Compound  Symmetry  Theory  Result
LaSi₂N₃Cl₂  R32  r2SCAN+U ΔSCF, scaled to measurement  predicted lowest Ce³⁺ 4f → 5d excitation energy 3.34 eV
CdSn₄Te₅  I4/m  r2SCAN+rVV10  cell volume per atom 30.8 Å^3/atom
Na3C26(BH4)2  P1  r2SCAN+rVV10  total magnetic moment per atom 0.00 Bohr magnetons per atom
Na₃Y₄AgSe₆S₂  P2/m  the study of doping limits (r2SCAN, against HSE06's band edges)  n-type doping limit below the conduction band minimum 1.18 eV; p-type pinning level E_pin − E_VBM 0.60 eV; min(n-type doping limit below CBM, p-type doping limit above VBM) 0.60 eV
Ti₆C₅Sb  P6₃/mmc  r²SCAN  bulk modulus B 209 GPa
SrAl2Te4  I422  DD-r2SCANH with spin-orbit coupling  excess of the smallest direct bandgap over the fundamental bandgap at the DD-r2SCANH level 0.32 eV
LaYCu₆Ga₄Rh₄O₂₄  Fd-3  r²SCAN  calculated energy gap 0.24 eV
ZnGa₆ON₆  P6₃  r²SCAN  calculated energy gap 2.10 eV
YAsO  P4/nmm  r²SCAN  cell volume per atom 18.4 Å^3/atom
ZrPtAu (100)  P-4m2  r²SCAN  surface energy σ 1.46 J m⁻²
YAgTe2  P-421m  r2SCAN+rVV10  cell volume per atom 29.4 Å^3/atom
W₅Re₂Ge₂  I4/mmm  r²SCAN  total magnetic moment per atom 0.00 Bohr magnetons per atom
pyrochlore-type Sr₂Bi₂O₇  -  a learned potential, on slabs that it relaxed and DFT didn't  area-weighted surface energy of the Wulff shape (MLIP-relaxed slabs, no DFT relaxation) 1.12 J m⁻²; relative area of the predominant {hkl} family on the equilibrium crystal shape (ECS), from MLIP-optimized slabs without DFT reoptimization 44 %; flatness of the equilibrium crystal shape from slabs relaxed with a machine-learning potential rather than DFT 1; equilibrium morphology elongation (slabs optimised with an ML potential, not with DFT) 1; Wulff particle sphericity Ψ (surface slabs relaxed by a machine-learning force field, not DFT) 0.98
TiAs2O7  C2  HSE06  calculated energy gap 4.73 eV
GaSn₄I₆Br₃Cl₄ (0001)  P-3  r2SCAN+rVV10  VBM depth below vacuum (semi-local functional) 7.81 eV; electron affinity Eea calculated with a semilocal XC functional 5.83 eV
K₇LaIrTa₇O₂₄  R3m  r2SCANh  calculated energy gap 1.80 eV